Calculated properties

Crystal; System; Functional; Result
first transition state in the aqueous oxidation of the Si-H bond of SiH(OH)2-H by peracetic acid; "3 further explicit waters, etchant at 1 mol/L, multistep oxidation; at this point: Si-O forms and 3 H transfers"; ωB97M-V/SMD//B3LYP-D4; "Si-H Wiberg bond order (bond to the leaving group) 0.84; intrinsic atomic orbital (IAO) charge on the Si center 1.36 e; intrinsic atomic orbital (IAO) charge of the departing hydrogen -0.24 e; Wiberg bond index (WBI) for the incipient Si–O bond 0.39"
intermediate in the aqueous oxidation of the Si-H bond of SiH(SiH3)2-H (a cluster model of silicon) by H2O2; "2 further explicit waters, etchant at 1 mol/L, multistep oxidation; at this point: adduct"; ωB97M-V/SMD//B3LYP-D4; "Si-H Wiberg bond order (bond to the leaving group) 0.77; intrinsic atomic orbital (IAO) charge on the Si center 0.37 e; intrinsic atomic orbital (IAO) charge of the departing hydrogen -0.27 e; Wiberg bond index of the newly formed Si–O bond 0.29"
Si(CH3)3-H with aqueous solvation; before any attack on the bond shown by the dash; ωB97M-V/SMD//B3LYP-D4; "Si-H Wiberg bond order (bond to the leaving group) 0.91; intrinsic atomic orbital (IAO) charge on the Si center 1.24 e; intrinsic atomic orbital (IAO) charge of the departing hydrogen -0.20 e; energy of the highest occupied molecular orbital -10.604 eV; LUMO level (possibly a diffuse orbital) 1.305 eV"
first transition state in the aqueous oxidation of the Si-H bond of SiH(SiH3)2-H (a cluster model of silicon) by H2O2; "4 further explicit waters, etchant at 1 mol/L, multistep oxidation; at this point: Si-O forms and 2 H transfers"; ωB97M-V/SMD//B3LYP-D4; "Si-H Wiberg bond order (bond to the leaving group) 0.90; intrinsic atomic orbital (IAO) charge on the Si center 0.34 e; intrinsic atomic orbital (IAO) charge of the departing hydrogen -0.15 e; Wiberg bond index (WBI) for the incipient Si–O bond 0.26"